r2SCAN with HSE06 band edges gives the N_O defect in barium trimolybdate (space group P2_1/c) (site 4e at 0.37 0.12 0.11) an unpaired-electron count n_unp at a net charge of +3 of 0.00, an unpaired-electron count n_unp at a net charge of +2 of 1, an unpaired-electron count n_unp at a net charge of +1 of 0.00 and an unpaired-electron count n_unp at a net charge of -1 of 0.00. r2SCAN+rVV10 with HSE06 band edges gives the Va_Ga defect in GaYBa2Te5 (space group Cmc2_1) (in the growth that favours it most) (remark: further charges may be stable) a defect formation energy at the valence band maximum (q = +1) of 0.52 eV, a defect formation energy at the valence band maximum (q = -1) of 1.75 eV, a defect formation energy at the valence band maximum (q = -2) of 2.84 eV and a defect formation energy at the valence band maximum (q = -3) of 3.78 eV. r2SCAN with HSE06 band edges gives the La_Zr defect in ordered Hf0.5Zr0.5O2 (space group Cmmm) (remark: further charges may be stable) a PL band width W(300 K) for electron capture by the 0 state of 0.70 eV. PBE0 gives the (Va_Hf + Si_Hf) complex in ferroelectric orthorhombic hafnia (remark: the host may rearrange around Si_Hf–v_Hf(-2)) a metastable (−/2−) CTL above the VBM of 2.13 eV. HSE06 predicts that Ga on La's site in La3GaO6 (space group Cmc21) (site 8b at 0.19 0.39 0.04) (remark: further charges may be stable) has a (2+/0) CTL above the VBM of 1.45 eV, a (2+/0) CTL below the CBM of 4.03 eV, a (0/2−) CTL above the VBM of 3.85 eV and a (0/2−) CTL below the CBM of 1.63 eV. r2SCAN predicts that a (0001)-oriented surface of Sr3BO3As (space group P6_3/mmc) (outermost layer half a plane of As, subsurface Sr) has an occupied surface-state level above the bulk VBM of 1.45 eV, an onset of empty surface states below the bulk CB edge of 0.89 eV and a tensile surface stress τ averaged over in-plane directions of -0.4 N/m. r2SCAN+rVV10 with HSE06 band edges gives the P_Se defect in AsSe2 (space group C2) (site 4c at 0.03 0.28 0.93, in the growth that favours it most) a formation energy with the Fermi level at midgap of 0.68 eV. r2SCAN with HSE06 band edges predicts that Al vacancy in GaAl3N4 (space group P-43m) has a ZPL energy for electron capture by the -2 charge state of 1.12 eV, a Franck–Condon relaxation energy on electron trapping by the -2 charge state of 0.61 eV, an average phonon energy for electron capture in charge state -2 of 75 meV, a Huang–Rhys factor (lower bound) for electron capture in the -2 charge state of 8.1 and a classical barrier for electron capture by multiphonon emission at a center of charge -2 of 0.11 eV. PBE0 gives the (Va_Mg + N_O) complex in magnesia (remark: N_O–v_Mg(+3) can rearrange into a lower defect; N_O–v_Mg can rearrange into a lower defect) a complex binding energy for N_O³⁺ + Va_Mg⁰ -> (N_O-Va_Mg)³⁺ (positive if bound) of 5.15 eV. r2SCAN+rVV10 predicts that the (001) surface of CaSb2F8 (space group C2/m) (ending in Sb over F, from the bulk band edges) has an EA of 2.01 eV. r2SCAN with HSE06 band edges predicts that the Li_Ho defect in HoLi3Sb2 (space group P-3m1) (in the growth that favours it most) (remark: further charges may be stable) has a formation energy with the Fermi level at midgap of 0.12 eV. r2SCAN gives the interchange of one Ga atom and one Ge atom in α-Ga4GeO8 (charge: 0) a swap energy ΔE_swap for two nearby atoms of 0.36 eV.